Simulation summary

formula; symmetry; case; method; remark; result
transition state in the aqueous cleavage of the Hf-O bond of Hf(OH)3-OHf(OH)3 (a cluster model of HfO2) by acid hydrolysis with H3O⁺; -; "3 further explicit waters, etchant at 1 mol/L, hydrolysis; at this point: Hf-O breaks"; ωB97M-V/SMD//B3LYP-D4; -; "Hf-O Wiberg bond order (bond to the leaving group) 0.07; intrinsic atomic orbital charge on the central Hf 1.80 e; intrinsic atomic orbital charge on the leaving O -0.81 e"
isolated gold adatom at an A step on Au(111); -; -; transition-state theory on r2SCAN+rVV10; this method missed its lab check on barriers; "rate per path of hopping along the step's foot (25 °C) 14000 s⁻¹; rate per path of hopping along the step's foot (100 °C) 650000 s⁻¹; rate per path of hopping along the step's foot (250 °C) 5.1e+07 s⁻¹; rate per path of hopping along the step's foot (400 °C) 5.7e+08 s⁻¹"
reaction Al(C2H5)(acac)* → Al(acac)* + C2H5* on Al/Sc-terminated Al3Sc(111); -; acac: acetylacetonate; harmonic transition-state theory on rev-vdW-DF2; this method missed its lab check on barriers; "log10 of the forward rate constant in s⁻¹ (200 °C) 2.8; log10 of the forward rate constant in s⁻¹ (300 °C) 4.7; log10 of the forward rate constant in s⁻¹ (400 °C) 5.9; log10 of the backward rate constant in s⁻¹ (300 °C, per site at unit coverages) 7.5"
bulk solid NiCl2; R-3m; etch reaction NiCl2(s) + N2H4(g) → NiCl2(N2H4)(g); RPBE//r2SCAN+rVV10; only r2SCAN+rVV10 has a lab check's verdict; overall reaction energy per atom removed 0.01 eV
antipolar orthorhombic (Pbca) ZrO2 with Y on 6.25% of the cation sites and Ta on 6.25% of the cation sites; -; clamped to the polar phase's (001) plane at +2% biaxial strain, in its own lowest orientation, one quasi-random Zr28Y2Ta2O64 cell; HSE06 on r2SCAN+rVV10 geometries; not checked against measurements; calculated band gap (counting any defect levels) 5.13 eV
missing oxygen atom in amorphous In-Ga-Zn oxide with In, Ga and Zn in the atomic ratio 4:1:1; -; -; HISS; "a learned potential made the glass; not checked against measurements; some of its traps are shallow in r2SCAN, and may ionise in a larger cell"; standard deviation over samples of the transition level (+2/0, between each charge's most stable site) 0.22 eV
gas-phase reaction PtMe2(cod) + H2O → PtMe(OH)(cod) + CH4; -; cod: 1,5-cyclooctadiene; r2SCAN-D4//PBE0-D3(BJ); not checked against measurements; reaction enthalpy at 298 K -38.4 kJ/mol
nickel monoaluminide; Pm-3m; isolated 0.72 nm thick (100) slab, 5 atomic layers, Al-terminated on both sides, T = 300 K, transport along [011]; RPBE on rescaled r2SCAN geometries; "not checked against measurements; a slightly lower magnetic state may exist"; "ballistic conductance per width 12.0 G₀/nm; ballistic conductance per cross-sectional area 1.28 ×10¹⁵ S/m²; ratio to the bulk's ballistic conductance per area 1.28; ratio to the bulk's conductivity (at the same constant relaxation time) 1.17"
SiHCl3* → SiCl3* + H* on W(110); -; -; RPBE//rev-vdW-DF2; "it probably has a faster way to split; the saddle is mainly another motion than the bond's breaking; the reactant is unbound in this method, so this means little; the top lies below the separated reactants or products"; activation barrier from the adsorbed reactant -0.17 eV
cobalt; P63/mmc; (0001) cleavage with Mg replacing Co atoms at the fracture plane, magnesium sheet concentration 4.78/nm², equivalent to 1 in every 4 primitive planar cells, neutral supercell, split at an interlayer distance of 1.98 Å; PBEsol; -; traction (at a rigid opening of 2.2 Å) 5.82 GPa
Si(100)-(2×1), with one F on each dimer atom; -; etch step (*Si)2(*SiF)Si• + F2(g) → (*Si)2(*SiF)SiF + F(g) (the dangling bond taking F from F2), 1.18 nm² cell; rev-vdW-DF2//r2SCAN+rVV10; "not checked against measurements; other bonds change too; the path was followed in a higher electronic state"; "reaction energy (from the separated reactants to the adsorbed products, before desorption) -7.39 eV; desorption energy of the gaseous product 3.83 eV"
interstitial O in a stack of monoclinic HfO2(010) between W(110) electrodes with 5.6 more O per nm²; -; in the electrode, 3.5 Å from interface 1, 9.4×10¹³ cm⁻²; PBEsol; "one site in one model; includes a wider rearrangement of the stack; not checked against measurements"; formation energy at the electrode's Fermi level (against O2 molecules) -0.09 eV
amorphous HfSiO4; -; reaction Si-O + H2O → Si-OH + H-O of one molecule with one Si-O bond, at one 1.62 Å bond picked as typical, with the attacked Si bonded to 4 O, and the leaving O to 2 Si at an angle of 140° to the bond; rev-vdW-DF2 on r2SCAN+rVV10 geometries; "the same calculation in r2SCAN+rVV10 missed its lab check on reaction energies; a learned potential made the glass; other bonds change too; the search is unsure in glasses with a metal"; reaction energy (from the free gas and the empty glass, negative if favourable) 0.26 eV
PH3* ⟶ PH2* + H* at the Si-terminated (011) facet of RhSi (MnP structure type, lattice constants b < a < c); -; -; rev-vdW-DF2; the barrier may be too low, as DFT didn't follow the whole path; "P-H distance in the transition state (breaking bond) 2.08 Å; magnitude of the transition state's imaginary frequency (rigid slab) 355 cm-1; net Bader charge on the adsorbate in the transition state 0.13 e; zero-point correction to the forward barrier -0.09 eV"
BN; F-43m; Mo on B's site, charge +1, 2 unpaired electrons, no free-carrier scattering, 1e20 defects/cm³; HSE06 (partly with r2SCAN force constants) + T-matrix and Boltzmann transport; "the same calculation in r2SCAN missed its lab check on dopants that give free carriers; the defect's scattering is probably a little low; leaves out scattering by the defect's spin or reorientation; from a small supercell, whose images affect the defect strongly"; "mean phonon-defect scattering rate (3 THz) 5.9 ns⁻¹; mean phonon-defect scattering rate (4 THz) 260 ns⁻¹; mean phonon-defect scattering rate (6 THz) 75 ns⁻¹; mean phonon-defect scattering rate (8 THz) 46 ns⁻¹; mean phonon-defect scattering rate (12 THz) 73 ns⁻¹; mean phonon-defect scattering rate (16 THz) 110 ns⁻¹"
a-ZrO2/a-Al2O3 interface with a nearby oxygen vacancy; -; 3.1 Å deep in a-Al2O3 from interface 2, bonded to 3 Al, for E_F at the valence band edge of a-ZrO2 and O2 molecules as the reservoir; HISS; "one site in one model; the defect moves or rebonds away from this site; not converged with the cell's size; a lower structure may be missing; not checked against measurements"; formation energy (charge +2) -3.24 eV
amorphous 2:1:2 indium-gallium-zinc oxide; -; "In atom (neighbours O at 2.10, 2.10, 2.19, 2.20, 2.23 and 2.31 Å; nearest metal Ga at 3.04 Å; 4.02 Å from the defect) at an O vacancy (charge +1; the missing O was bonded to 2 Ga and 1 Zn; nearest metals Ga at 1.6 Å, Ga at 1.9 Å, Zn at 2.1 Å, Zn at 3.0 Å and In at 3.2 Å)"; HSE06 on r2SCAN geometries; "a learned potential made the glass; this form is never the stable one in HSE06"; "net s spin on the atom (in its PAW sphere) 0.001 electrons; net p spin on the atom (in its PAW sphere) 0.000 electrons; net d spin on the atom (in its PAW sphere) 0.000 electrons"
bare amorphous InGaZnO4; -; "surface Zn atom (bonded to 3 O, and to Cl of the adsorbate; 1.2 Å below the adsorbate-free surface's top heavy atom) beside intact adsorbed SiCl4, coverage 0.86 per nm²"; HSE06 ΔSCF on r2SCAN+rVV10 geometries; "its lab check passed, but had no case like this; one small patch, and a learned potential made the glass; at best metastable, as a reacted form is lower"; core-level Zn 2p3/2 binding-energy shift (relative to the substrate's own line) 1.17 eV
amorphous 2:2:1 indium-gallium-zinc oxide; -; "Ga atom (bonded to 5 O; 2.52 Å from the defect) at interstitial H (charge -1; as a hydroxyl; nearest metals Ga at 2.3 Å, In at 2.4 Å, In at 2.4 Å, Zn at 2.5 Å and Ga at 2.5 Å)"; HSE06 on r2SCAN geometries; "such values missed their lab check; a learned potential made the glass; it may ionize in a larger cell; metals trap two of the electrons, and in HSE06 such forms are almost never as stable as charge +1"; quadrupole coupling C_Q of ⁷¹Ga 7.8 MHz
gas-phase dissociation Pd(hfac) → Pd + hfac; -; hfac: hexafluoroacetylacetonato; PBE0-D3(BJ)//ωB97X-D3(BJ); not checked against measurements; bond dissociation energy at 0 K 3.03 eV
Ru(CH3)F4* dissociation into RuF4* and CH3* on Ru(0001); -; -; rev-vdW-DF2; further bonds break past the saddle; "Ru-C distance in the transition state (breaking bond) 2.76 Å; magnitude of the transition state's imaginary frequency (rigid slab) 37 cm-1; net Bader charge on the adsorbate in the transition state -1.34 e; zero-point correction to the forward barrier -0.04 eV"
substrate-free Hf0.5Zr0.5O2 film 6 cation layers thick, cut parallel to the (100) plane of the monoclinic P21/c crystal; -; 3 H2O adsorbed on each side of the slab per 27 Å² cell, alternating Hf and Zr cation planes; r2SCAN+rVV10; not checked against measurements; energy relative to the bulk monoclinic (P21/c) phase and free H2O at 0 K -133.7 meV per cation
Y-substituted polar orthorhombic HfO2 with Y on 6.25% of cation sites and 1.56% of the O sites vacant to compensate it; -; (001) film, -3% epitaxial strain, one Hf30Y2O63 SQS supercell; LDA; not checked against measurements; "mean static permittivity (at fixed strain) 19.9; static permittivity normal to the film (at fixed strain) 21.7; mean optical permittivity 5.12; static permittivity along the long axis a (at fixed strain) 17.3; static permittivity along b (at fixed strain) 20.6; static permittivity along the polar axis c (at fixed strain) 21.7"
gas-phase dissociative electron attachment e⁻ + TiCp2Cl → TiCpCl⁻ + Cp; -; -; B2GP-PLYP-D3(BJ)//ωB97X-D3(BJ); "not checked against measurements; a ground state's spin is unsure"; thermochemical threshold energy at 0 K 3.29 eV